According to r²SCAN+rVV10, monoclinic ScGe3Te6 (No. 11) has a mean atoms-in-molecules (AIM) charge on Sc of 1.64 e, a mean atoms-in-molecules (AIM) charge on Ge of 0.39 e and a mean atoms-in-molecules (AIM) charge on Te of -0.47 e. According to r²SCAN+rVV10, rhombohedral C8H24F6N2Tc (No. 148) has a mean atoms-in-molecules (AIM) charge on N of -1.05 e, a mean atoms-in-molecules (AIM) charge on H of 0.10 e, a mean atoms-in-molecules (AIM) charge on Tc of 2.40 e, a mean atoms-in-molecules (AIM) charge on C of 0.21 e and a mean atoms-in-molecules (AIM) charge on F of -0.71 e. According to r²SCAN+rVV10, monoclinic NbS2Cl2 (No. 12) has a mean atoms-in-molecules (AIM) charge on Nb of 1.87 e, a mean atoms-in-molecules (AIM) charge on S of -0.32 e and a mean atoms-in-molecules (AIM) charge on Cl of -0.61 e. According to DFT (r2SCAN), tetragonal La2NiCu3Ge4 (lanthanum nickel copper germanide) (No. 115) has a mean atoms-in-molecules (AIM) charge on La of 1.54 e, a mean atoms-in-molecules (AIM) charge on Ni of -0.35 e, a mean atoms-in-molecules (AIM) charge on Cu of -0.29 e and a mean atoms-in-molecules (AIM) charge on Ge of -0.47 e. At the DFT (r2SCAN) level, hexagonal YHSe (No. 187) shows a mean atoms-in-molecules (AIM) charge on Y of 1.92 e, a mean atoms-in-molecules (AIM) charge on H of -0.64 e and a mean atoms-in-molecules (AIM) charge on Se of -1.28 e. At the DFT (r2SCAN) level, tetragonal intermetallic Hf3ZnAl2 (No. 123) shows a mean atoms-in-molecules (AIM) charge on Hf of 0.73 e, a mean atoms-in-molecules (AIM) charge on Zn of -0.94 e and a mean atoms-in-molecules (AIM) charge on Al of -0.63 e. According to r²SCAN+rVV10, monoclinic La4Sb2PTe (No. 10) has a mean atoms-in-molecules (AIM) charge on La of 1.60 e, a mean atoms-in-molecules (AIM) charge on Sb of -1.63 e, a mean atoms-in-molecules (AIM) charge on P of -1.81 e and a mean atoms-in-molecules (AIM) charge on Te of -1.35 e. According to DFT (r2SCAN), tetragonal Ni6AlGe (nickel aluminum germanide) (No. 123) has a mean atoms-in-molecules (AIM) charge on Ni of -0.38 e, a mean atoms-in-molecules (AIM) charge on Al of 2.05 e and a mean atoms-in-molecules (AIM) charge on Ge of 0.22 e. At the DFT (r2SCAN) level, monoclinic BaNi3As2 (barium nickel arsenide) (No. 12) shows a mean atoms-in-molecules (AIM) charge on Ba of 1.24 e, a mean atoms-in-molecules (AIM) charge on Ni of 0.03 e and a mean atoms-in-molecules (AIM) charge on As of -0.66 e. At the r²SCAN+rVV10 level, monoclinic Bi2Sc4SbTe (No. 10) shows a mean atoms-in-molecules (AIM) charge on Sc of 1.56 e, a mean atoms-in-molecules (AIM) charge on Bi of -1.56 e, a mean atoms-in-molecules (AIM) charge on Sb of -1.69 e and a mean atoms-in-molecules (AIM) charge on Te of -1.41 e. At the DFT (r2SCAN) level, triclinic Cr6CN (No. 2) shows a mean atoms-in-molecules (AIM) charge on Cr of 0.57 e, a mean atoms-in-molecules (AIM) charge on C of -1.76 e and a mean atoms-in-molecules (AIM) charge on N of -1.68 e. At the DFT (r2SCAN) level, Sc6PdIn3 (P21/m) shows a mean atoms-in-molecules (AIM) charge on Sc of 1.30 e, a mean atoms-in-molecules (AIM) charge on Pd of -2.65 e and a mean atoms-in-molecules (AIM) charge on In of -1.71 e. According to DFT (r2SCAN), tetragonal LaRh2SnSb (lanthanum rhodium tin antimonide) (No. 129) has a mean atoms-in-molecules (AIM) charge on La of 1.60 e, a mean atoms-in-molecules (AIM) charge on Rh of -0.90 e, a mean atoms-in-molecules (AIM) charge on Sn of 0.22 e and a mean atoms-in-molecules (AIM) charge on Sb of -0.01 e. According to DFT (r2SCAN), orthorhombic NaCa2InF8 (sodium calcium indium fluoride) (No. 47) has a mean atoms-in-molecules (AIM) charge on Na of 0.91 e, a mean atoms-in-molecules (AIM) charge on Ca of 1.69 e, a mean atoms-in-molecules (AIM) charge on In of 2.22 e and a mean atoms-in-molecules (AIM) charge on F of -0.81 e. At the DFT (r2SCAN) level, orthorhombic intermetallic LiCa2Rh2 (No. 71) shows a mean atoms-in-molecules (AIM) charge on Li of 0.83 e, a mean atoms-in-molecules (AIM) charge on Ca of 1.29 e and a mean atoms-in-molecules (AIM) charge on Rh of -1.71 e. At the DFT (r2SCAN) level, Li3Pb (Fm-3m) shows a mean atoms-in-molecules (AIM) charge on Li of 0.85 e and a mean atoms-in-molecules (AIM) charge on Pb of -2.54 e.